DFT results

| Crystal | Space group | Case | Theory | Remark | Base-10 logarithm of the solid solubility of carbon at 100 °C in atoms per matrix atom | Base-10 logarithm of the solid solubility of carbon at 400 °C in atoms per matrix atom | Base-10 logarithm of the solid solubility of carbon at 800 °C in atoms per matrix atom |
|---|---|---|---|---|---|---|---|
| rhodium silicide (RhSi) | Pnma | carbon interstitial, P_CH4 = P_H2 = 1 bar, solid solution only, compounds not considered | PBEsol on rescaled r2SCAN geometries | not checked against measurements | -52.4 | -26.7 | -14.6 |
| Al3Ru2 | I4/mmm | carbon interstitial, P_CH4 = P_H2 = 1 bar, solid solution only, compounds not considered | r2SCAN | not checked against measurements | -31.8 | -15.5 | -7.7 |